Task: estimate the LAK on r²SCAN geometries result for C-substituted GaSb (F-43m, 1.56% C occupancy on the Sb site, 2.7×10²⁰ cm⁻³) (periodic impurity array (q = 0), undoped r2SCAN+rVV10 latt. params., w/o SOC) (remark: not checked against measurements).
Answer: shift on doping of the lowest level into which the conduction band edge splits -0.306 eV, spectral weight of the lowest level into which the conduction band edge splits 46 %, shift on doping of the second-lowest level into which the conduction band edge splits 0.100 eV and spectral weight of the second-lowest level into which the conduction band edge splits 43 %